Computed values

[r2SCAN + a Boltzmann size-effect model] C14 Laves phase Cu3Mg2Si, (10-11)-oriented single crystal, current direction [-12-10], completely diffuse boundary scattering at the surfaces (remark: not checked against measurements; its bulk resistivity comes from a calculation that missed its lab check): thin-film resistivity at 295 K and 5 nm thickness = 22.0 micro-ohm cm, thin-film resistivity at 295 K and 10 nm thickness = 16.9 micro-ohm cm, thin-film resistivity at 295 K and 20 nm thickness = 13.7 micro-ohm cm
[LAK + Landauer transport] Ti-terminated rock-salt TiN(111) / hcp Ru(0001) junction, bottom-up sequence, lattice matching 7:9 (surface cells), largest strain 1.2%, in-plane rotation of close-packed rows 19° per successive crystal (remark: the same calculation in r2SCAN missed its lab check on sharp joins of pure metals; an idealized interface): specific resistance = 0.959 fΩ m², mode-averaged reflection probability of electrons injected from the bottom TiN electrode = 53.8 %, mean electron reflectivity seen from the upper Ru = 64.4 %, area-normalized Landauer conductance = 0.6169 ×10¹⁵ S/m²